a 4-atom Rh cluster on hydroxylated monoclinic HfO2(-111), with 2.3 terminal OH and 2.3 bridging OH per nm² (lowest heaped or upright form) was studied in r2SCAN+rVV10, where its shortest Rh-Rh distance in the cluster equals 2.35 Å, its minimum distance to surface O atoms equals 2.08 Å, its net Bader charge of the cluster equals 0.10 e, its Hirshfeld-partitioned net spin moment on the supported cluster equals 1.9 μB and its binding energy of the cluster to the surface, relative to the free cluster in the same frozen geometry (positive if bound) equals 4.80 eV.
Ga on Zr's site next to Hf on Zr's site in monoclinic ZrO2 [P21/c] (charge 0, spin 1/2, about C1 symmetry, nucleus: O with 1 Ga at 1.91 Å and 2 Zr at 2.03 to 2.15 Å, 2.74 Å from the atom with the most spin) was studied in HSE06 (remark: a lower, rearranged state exists), where its oxygen-17 hyperfine interaction tensor eigenvalue closest to zero equals -0.02 MHz, its ¹⁷O A-tensor eigenvalue of intermediate magnitude equals 0.17 MHz, its oxygen-17 hyperfine interaction tensor eigenvalue farthest from zero equals -10.3 MHz and its core-polarization contribution to the ¹⁷O isotropic hyperfine coupling constant equals 2.56 MHz.
Within HSE06, N vacancy close to the GaN(1$\bar{1}$00)/Si$_3$N$_4$ interface (z = 2.5 Å into a-Si$_3$N$_4$ (z = 0 at interface 2), bonding neighbors: 3 Si) (remark: one site in one model; one charge is only metastable; this method missed its lab check; includes rebonding) is found to have a vertical transition level relative to the valence band maximum of GaN, q = -1 → 0 of 2.22 eV, an E$_{rel}$ (q: -1 → 0, after the vertical transition) of 1.55 eV and a total mass-weighted displacement, 0/-1 of 6.5 amu^½ Å.
the reaction Mo(PhEt)2* → Mo(PhEt)* + PhEt* on Mo(321) precovered with 7.8 H per nm² (1.67 nm² cell, PhEt: ethylbenzene) was studied in optB88-vdW//rev-vdW-DF2 (remark: the same calculation in rev-vdW-DF2 missed its lab check on clean surfaces' barriers; DFT didn't follow the whole path), where its change in transition-state energy from the clean surface, with both energies relative to the gas equals 1.01 eV.
Tl-doped Si$_3$Ge (P-4m2, 3.12% of Ge sites substituted, 3.8×10²⁰ cm⁻³) (non-SOC calculation, ordered alloy host at its undoped r2SCAN lattice constants, periodic neutral impurity array) was studied in HSE06 on r2SCAN geometries (remark: this method missed its lab check), where its computed host band gap change from the same number of free holes alone (jellium countercharge, no dopant atoms) equals -0.011 eV, its optical effective mass for the same hole doping modelled by a uniform neutralising background instead of dopants equals 0.328 m_e and its unscreened intraband plasma energy ħω_p of the undoped host cell charged with an equal number of holes in jellium equals 1.26 eV.
N on O's site next to Sn on Ga's site in InGaZnO4 [P2/m] (with its cations ordered, on the O site with 2 Ga + 2 Zn neighbours at a mean 2.03 Å, net spin 1 μB at charge +1 and 0 μB at charge 0, in a metastable form at charge 0) was studied in DD-r2SCAN, where its offset ΔQ of the potential energy curve minima for charge states +1 and 0 equals 3.52 amu^½ Å and its maximum displacement of any atom between the q = +1 and q = 0 geometries equals 0.25 Å.
Within ωB97M-V//ωB97X-D3(BJ) (ωB97X-V for some structures), the gas-phase formation of Mo(CH$_3$)Br$_3$ and Al(CH$_3$)$_2$Br from MoBr$_4$ and Al(CH$_3$)$_3$ via ligand exchange (remark: not checked against measurements; one step's saddle wasn't found in DFT) is found to have a H(TS) − H(separated reactants) at 298 K for triplet step 2 of 2 of -75.5 kJ mol⁻¹.
Within PBEsol, the band of the rock of SiH3 bonded to Si (mixed with the motion of the slab's own bonds; 2 modes per cell) at the reacting site after the step SiH3CH3(g) → SiH3* + CH3* (at two bonded surface atoms (bare Si and bare Si)) on otherwise H-covered Si(110) (1.3 nm² cell) (remark: not checked against measurements; the product may have lower forms; rough, from few k-points) is found to have an I$_{IR}$ per cell (in-plane, x + y) of 7.4 km/mol.